Calculations on the product complex of the gas-phase ligand exchange Rh(C2H4)2(acac) + Si2H6 → RhH(C2H4)2 + CH3C(O)CHC(CH3)OSiH2SiH3 (singlet; acac: acetylacetonate) with ωB97X-D3(BJ) yield a scissile Rh–O bond distance of 3.41 Å, a Rh-O Mayer bond order (bond broken by the reaction) of 0.00, a scissile Si–H bond distance of 3.16 Å, a Si-H Mayer bond order (bond broken by the reaction) of 0.00, a Rh–H distance (bond formed in the reaction) of 1.61 Å and a Rh–H Mayer BO (bond made in the reaction) of 0.87.